DFT results

electron-attachment-induced fragmentation of vapor-phase WF5Cl into WF5⁻ and neutral Cl by ωB97M-V//ωB97X-D3(BJ) (remark: not checked against measurements) -> reaction threshold energy from thermochemistry at 0 K 0.76 eV
dissociation of adsorbed NHN into adsorbed N2 and H on Mo(111) by r²SCAN+rVV10//rev-vdW-DF2 (remark: not checked against measurements) -> ΔEr (each adsorbed species calculated separately) -0.68 eV